Q: What does optB88-vdW//rev-vdW-DF2 give for the reaction CO* → C* + O* on Mo(110) precovered with 7.1 CO per nm² (1.12 nm² cell) (remark: the same calculation in rev-vdW-DF2 missed its lab check on clean surfaces' barriers; the barrier may be too high, as the path starts above the reactants' lowest state; any barrier to entering the layer is left out)?
A: The saddle-point energy with respect to the gaseous reactant is -0.41 eV.

Task: estimate the rev-vdW-DF2 result for the elementary step HCHO* → CH2* + O* on F-covered Ir(111) with 13.6 preadsorbed F atoms per nm² (1.03 nm² cell) (remark: this method missed its lab check on clean surfaces' barriers; the barrier may be too high, as the path starts above the reactants' lowest state; any barrier to entering the layer is left out).
Answer: saddle-point energy with respect to the gaseous reactant -0.19 eV

Task: estimate the optB88-vdW//rev-vdW-DF2 result for the reaction SiH2(CH3)2* → SiH2CH3* + CH3* on Ru(0001) (remark: the same calculation in rev-vdW-DF2 missed its lab check; it probably has a faster way to split; only an estimate, as no saddle converged; a reactant or product has no intact minimum).
Answer: saddle-point energy with respect to the gaseous reactant -1.86 eV

Q: What does r2SCAN+rVV10//rev-vdW-DF2 give for the reaction Rh(acac)(cod)* → Rh(cyclo[CH2CH2CHCHCH2CHCHCH])(acac)* + H* on Rh(111) precovered with 5.1 H per nm² (1.57 nm² cell, acac: acetylacetonate, cod: 1,5-cyclooctadiene) (remark: the same calculation in rev-vdW-DF2 missed its lab check on clean surfaces' barriers; any barrier to entering the layer is left out; the slab's lower magnetic state isn't used)?
A: The saddle-point energy with respect to the gaseous reactant is -2.44 eV.

Task: estimate the RPBE//rev-vdW-DF2 result for *SiBr2I2 → *SiBrI2 + *Br on C54-TiSi2(111) (Si-terminated) (remark: the path may rise further; only an estimate, as no saddle converged; further bonds break past the saddle).
Answer: saddle-point energy with respect to the gaseous reactant 0.88 eV

Q: What does r2SCAN+rVV10//rev-vdW-DF2 give for Cl loss from SiCl4* to give SiCl3* and Cl* on the Si-terminated (112) facet of tetragonal-phase MoSi2 already carrying 12.1 O adatoms per nm² (1.24 nm² cell) (remark: the same calculation in rev-vdW-DF2 missed its lab check on clean surfaces' barriers; the layer has a lower arrangement that the search missed; the surface itself rearranges; may include a further rebuilding of the surface)?
A: The saddle-point energy with respect to the gaseous reactant is 0.95 eV and the TS energy shift, covered minus clean surface, gas-referenced is 0.42 eV.